Computed values

crystal; theory; valence band lineup (film measured from the substrate) [eV]; conduction band lineup (film measured from the substrate) [eV]
Fm-3m CrN(100) on I4/mmm Ba3In2O6(001); r²SCAN+rVV10 with HSE06 band edges; 1.20; 0.699
Pnma ScAlO3(100) on P213 RuSi(100); r²SCAN+rVV10 with HSE06 band edges; -3.63; 2.21